Compound & Space group & Method & Calculated energy gap [eV] \\
\hline
Pb$_3$Cd$_2$S$_2$Te$_3$ & No. 8 & hybrid DFT (HSE06) & 0.74 \\